| compound | symmetry | system | method | result |
|---|---|---|---|---|
| ordered In0.25Ga0.75Sb | P-43m | - | r²SCAN+rVV10 | enthalpy of formation -0.19 eV per atom |
| Mg2CdZnSi3As6S | P1 | - | r²SCANh, of the electrons alone, at long wavelengths | birefringence magnitude 0.068; refr. index 2.888 |
| KCuCdTe2 | Pnma | - | HSE06 hybrid DFT | volume 30.2 Å³ per atom |
| Th2N | R-3m | - | DFT (PBEsol) | ρ 11.88 g cm⁻³; signed distance to the hull of all other phases (positive above) 221 meV/atom; density of states at the Fermi energy 1.39 per eV per atom |
| Ag2Au2SiSe4 | C2 | temperature: 900, bands: hse06, carriers: holes, doping: 19 | strained cells' levels (r²SCAN, without spin-orbit coupling) | hole deformation potential Ξh 2.7 eV |
| Pb2GeO6 | P321 | (10-12) surface | r2SCAN meta-GGA | surface energy σ 1.06 J m⁻² |
| CsNiO2 | Cmce | - | r²SCAN+U | volume 20.4 Å³ per atom |
| Hf3Ti2TaN6 | Cm | - | linear response in r²SCAN | electron-phonon coupling strength 0.91 |
| MgSi(BO3)2 | R-3 | - | HSE06 hybrid DFT | computed bandgap energy 7.79 eV |
| BSb | F-43m | carriers: electrons | full matrix elements in PBEsol, on HSE06's bands | μe from full e–ph matrix elements 450 cm² V⁻¹ s⁻¹ |
| NaAsP2S6 | P1 | - | r2SCAN meta-GGA | electronic dielectric permittivity εel (r2SCAN meta-GGA) 5.56 |
| CaIr2P2 | P3221 | - | a photodiode's simulation (drift-diffusion, with HSE06's gap and AMSET on r²SCAN's bands) | photodiode 3 dB bandwidth 6.57 GHz; bandwidth × quantum efficiency 6.57 GHz; photodiode quantum efficiency (QE) at 630 nm 100 % |